Calculated properties

cobalt pyroborate in P1̄ | r2SCAN+U and HSE06 | frequency of the most intense IR-active phonon: 1380 cm-1 | integrated IR intensity (strongest peak): 2294 km/mol | combined IR intensity of all vibrational modes: 7509 km/mol | highest polar longitudinal optical phonon frequency: 1545 cm-1
Co₂As₂O₅ in P1̄ | r2SCAN+U and HSE06 | frequency of the most intense IR-active phonon: 558 cm-1 | integrated IR intensity (strongest peak): 897 km/mol | combined IR intensity of all vibrational modes: 5395 km/mol | highest polar longitudinal optical phonon frequency: 818 cm-1
LaNiIrO₆ in P312 | r2SCAN+U and HSE06 | frequency of the most intense IR-active phonon: 468 cm-1 | integrated IR intensity (strongest peak): 4704 km/mol | combined IR intensity of all vibrational modes: 10061 km/mol | highest polar longitudinal optical phonon frequency: 699 cm-1
MnInAlSe₄ in I4̄ | r2SCAN+rVV10 and HSE06 | frequency of the most intense IR-active phonon: 365 cm-1 | integrated IR intensity (strongest peak): 526 km/mol | combined IR intensity of all vibrational modes: 1625 km/mol | highest polar longitudinal optical phonon frequency: 384 cm-1
K₃Y(BO₃)₂ in Pnnm | r2SCAN meta-GGA | frequency of the most intense IR-active phonon: 1203 cm-1 | integrated IR intensity (strongest peak): 3152 km/mol | combined IR intensity of all vibrational modes: 9511 km/mol | highest polar longitudinal optical phonon frequency: 1338 cm-1
rhombohedral dibismuth tritelluride in R3̄m | r2SCAN+rVV10 and r2SCAN | frequency of the most intense IR-active phonon: 65 cm-1 | integrated IR intensity (strongest peak): 2074 km/mol | combined IR intensity of all vibrational modes: 2396 km/mol | highest polar longitudinal optical phonon frequency: 144 cm-1
Tb₂Te₄O₁₁ in C2/c | r2SCAN meta-GGA | frequency of the most intense IR-active phonon: 559 cm-1 | integrated IR intensity (strongest peak): 1832 km/mol | combined IR intensity of all vibrational modes: 14679 km/mol | highest polar longitudinal optical phonon frequency: 817 cm-1
Sr6BiAl(BO3)6 in R-3 | r2SCAN meta-GGA | frequency of the most intense IR-active phonon: 1201 cm-1 | integrated IR intensity (strongest peak): 6101 km/mol | combined IR intensity of all vibrational modes: 24669 km/mol | highest polar longitudinal optical phonon frequency: 1354 cm-1